Pd3Co (P4/mmm, no. 123); r2SCAN meta-GGA; magnetisation μ_0M: 0.62 T; P(E_F): -66 % [lab value: Pd3Co (phase not stated): saturation moment per atom 0.85 μB (extrapolated to 0 K and infinite field, magnetic induction)]